- Mg2Mn2Al4Mo3O16 (P63mc), temperature: 300: r²SCAN four-phonon contribution to the total scattering rate of heat-carrying phonons at 300 K (BTE, r2SCAN) 3.2 %, phonon mean free path at which the normalized cumulative κ_L reaches 0.5 (BTE with r2SCAN, T = 300 K) 82.3 nm
- GaSiAsSe (P-3m1): vdW-DF3-opt2 net magnetization 0.00 μB/atom
- MoI3(011) surface (Pmmn): r²SCAN+rVV10 surface energy σ 0.13 J m⁻²
- Ba2Pd2Au (Cmce): r²SCAN mean atomic volume 26.5 Å3/atom
- NaY2RuIrH12 (R3m): HSE calculated E_g 3.65 eV
- Zn3GaAl4 (R3m): r²SCAN root-mean-square Fermi speed ⟨v_F²⟩^(1/2) 12.24 10⁵ m/s, Drude plasma frequency for E ∥ a 9.26 eV, ω_p,b 9.26 eV, ω_p (E ∥ c) 9.19 eV
- Ba2Pd(210) surface (P42/mnm): r²SCAN surface energy σ 0.51 J m⁻²
- AlCr12Rh7O48 (R3): r²SCAN+U formation energy per atom -1.52 eV atom⁻¹